Computed values

When MoCl5 adsorbed on a full inhibitor layer of CF3C2H4SH (bound by CF3C2H4SH → C3H4SF3* + ½ H2; 6.1 per nm²) on bare W(110) (1.48 nm² cell) is calculated with r2SCAN+rVV10, the shortest Mo–F distance between the molecule and an inhibitor (Mo in the molecule, F in the inhibitor) is 3.55 Å, the vertical position of the precursor's Mo atom relative to the topmost non-hydrogen atom of the unperturbed layer, positive above is 3.3 Å and the net charge of the adsorbed molecule by Bader charge analysis is -0.13 e.
When the reaction C7H18NSi* + H2 → SiMe3(NEt2) + H* at a full inhibitor layer of (diethylamino)trimethylsilane (bound by SiMe3(NEt2) → SiC7H18N* + ½ H2; 1.9 per nm²) on Ru (0001), bare (1.57 nm² of surface per supercell) is calculated with rev-vdW-DF2//r2SCAN+rVV10 (remark: r2SCAN+rVV10 missed its lab check on layers' densities and losses; the saddle covers only part of the step), the E$_{TS}$ − E(separated reactants) is 0.05 eV and the largest barrier from a minimum on the path itself is 0.84 eV.
We ran optB88-vdW//r2SCAN+rVV10 on the reaction O-H* + Hf(NMe2)4 → O-Hf(NMe2)3* + HNMe2 (Hf(NMe2)4 = tetrakis(dimethylamido)hafnium) at a full inhibitor layer of octylphosphonic acid (bound by OctPO3H2 + OH* → PC8H18O3* + H2O; 4.1 per nm²), less one molecule per cell, on a-SiO$_{2}$ with a surface OH coverage of 4.1 per nm² (1.45 nm² of surface per supercell) (remark: not checked against measurements; an unconfirmed saddle; one patch of a glass that a learned potential made; the reference layer relaxed to a lower form; the slab has a lower form) and found that its E$_{TS}$ − E(separated reactants) is 0.21 eV and its activation energy from the adsorbed state is 1.31 eV.
When the reaction TiBr4 → TiBr3* + Br* at a full inhibitor layer of butanethiol (bound by BuSH → C4H9S* + ½ H2; 6.1 per nm²) on Cu (111), bare (supercell area 1.48 nm², p$_{gas}$ = 10 Pa) is calculated with transition-state theory on rev-vdW-DF2//r2SCAN+rVV10 (remark: not checked against measurements; a product has no bond to the surface, and might desorb; an inhibitor lifts off the surface, over an unknown barrier; from a constrained structure, not a true saddle; includes a rearrangement of the surface; the inhibitors move aside, over an unknown barrier; the top may be a constrained point on the way into the layer; with estimated vibrations), the log10 of the site-normalized net reaction rate in s⁻¹ at 250 °C, with competing channels neglected is -20.7, the log10 of the site-normalized net reaction rate in s⁻¹ at 400 °C, with competing channels neglected is -16.3 and the log10 of the site-normalized net reaction rate in s⁻¹ at 550 °C, with competing channels neglected is -13.4.